| Compound | Space group | Method | Result |
|---|---|---|---|
| AgSnGeO5 | C2/c | r2SCAN | quadrupole coupling size (Ge) 22.0 MHz; highest NQR line (Ge) 3.66 MHz |
| orthorhombic CrH2C4PO4 | Cmce | r2SCAN+rVV10 | distance to the next valence band 0.00 eV |
| triclinic LiClF | P-1 | r2SCAN+rVV10 | electrons per atom (filled shells, Cl 3p) 4.9; band centre from the valence band top (filled shells, Cl 3p) -2.10 eV; electrons per atom (filled shells, F 2p) 5.8; band centre from the valence band top (filled shells, F 2p) -2.57 eV |
| tetragonal Y2MnAuC | P4/mmm | r2SCAN | mean Bader basin volume (Y) 15.1 Å³; mean Bader basin volume (Mn) 16.1 Å³; mean Bader basin volume (Au) 33.8 Å³; mean Bader basin volume (C) 15.4 Å³ |
| monoclinic Li2W(PO4)2 | P21/c | r2SCAN+U | mean electron effective mass 6.30 electron masses |
| monoclinic K3NaTh2O6 | C2/c | r2SCAN | mean Bader basin volume (K) 19.7 Å³; mean Bader basin volume (Na) 9.4 Å³; mean Bader basin volume (Th) 18.7 Å³; mean Bader basin volume (O) 17.9 Å³ |
| tetragonal Ga2SnBi2 | P4/mbm | r2SCAN+rVV10 | resistivity times mean free path along worst axis 13.1 ×10⁻¹⁶ Ω m² |
| Ba2Ag3Ga4Al | P-4m2 | r2SCAN | electrons per atom (filled shells, Ga 4p) 2.5; band centre from the Fermi level (filled shells, Ga 4p) -2.28 eV; electrons per atom (filled shells, Al 3p) 2.3; band centre from the Fermi level (filled shells, Al 3p) -3.13 eV |
| rhombohedral Rb2Cu3ZnF12 | R-3m | r2SCAN | mean Bader basin volume (Rb) 29.5 Å³; mean Bader basin volume (Cu) 7.3 Å³; mean Bader basin volume (Zn) 8.3 Å³; mean Bader basin volume (F) 14.2 Å³ |
| cubic Sc4CoGa12 | Im-3m | r2SCAN | absorption of a small sphere in water (400 to 700 nm) 11 μm²/μm³; absorption of a small sphere in water (700 to 1350 nm) 3.9 μm²/μm³ |
| NiV3(PO4)6 | P1 | r2SCAN+U | gap slope with pressure 44.5 meV/GPa; computed gap slope with log volume -2.81 eV; computed least direct gap slope with log volume -2.77 eV; log moment slope with log volume 2.15; hydrostatic bulk modulus 63.0 GPa |
| monoclinic Sc3CoGa3 | C2/m | r2SCAN | log moment slope with log volume 2.60; hydrostatic bulk modulus 87.6 GPa |